Formula & Symmetry & System & Functional & Result \\
\hline
Zr8C4O & P-4m2 & +1.5% biaxial strain in the (001) plane & LDA & N(E) within ~0.4 eV of E$_{F}$ 0.578 states/eV per atom \\
TiSn3S7Te & P3m1 & - & HSE06 & calculated bandgap 0.00 eV \\